Computed values

[PW91] ZrWMo in Imma, No. 74, +1% biaxial strain parallel to (001): density of states within about 0.2 eV of the Fermi level = 0.520 states/eV per atom, energy relative to the unstrained cell = 2.898 meV/atom, mean in-plane stress, positive in tension = 2.506 GPa
[r²SCAN] Nb: density of states within about 0.2 eV of the Fermi level = 1.442 states/eV per atom, mean Fermi velocity = 5.876 10⁵ m/s
[r²SCAN] Ta3WC4 in R-3m, No. 166, under an applied pressure of 20 GPa: density of states within about 0.2 eV of the Fermi level = 0.302 states/eV per atom
[GGA-PBE] Mg in Im-3m, No. 229: density of states within about 0.2 eV of the Fermi level = 0.429 states/eV per atom